Compound  Symmetry  Case  Method  Remark  E$_{surf}$ [J m-2]
intermetallic LaCoZn  P-62m  (10-10) facet, 6.1 Å thick layer  SevenNet-l3i5 (machine-learned potential)  -  0.8
intermetallic BaIrCu  C2/m  (100) facet, 5.3 Å thick layer  rVV10  doubtful: it includes the strain energy of another functional's geometry  0.7
Ca2Au2Al  C2/c  (100) surface, 4.9 Å film  DFT-r2SCAN  -  0.7
HfNb$_{2}$WN$_{4}$ (hafnium niobium tungsten nitride)  P-6m2  (11-20) facet, 4.5 Å thick layer  DFT-r2SCAN  -  2.2
B2NP  P-4m2  (100) surface, 4.3 Å film  BEEF-vdW  -  1.8
Ba$_{8}$Au$_{2}$P (barium gold phosphide)  C2/m  (001) facet, 14.8 Å thick layer  MACE-MPA-0 (machine-learned potential)  -  0.2
Rb$_{2}$KTcO$_{4}$ (rubidium potassium technetium oxide)  I-4  (100) facet, 9.5 Å thick layer  SCAN+rVV10  doubtful: it includes the strain energy of another functional's geometry  0.5
intermetallic CoPt$_{4}$Ni$_{4}$  I4/mmm  (100) facet, 15.8 Å thick layer  DFT-HSE06  doubtful: it includes the strain energy of another functional's geometry  1.8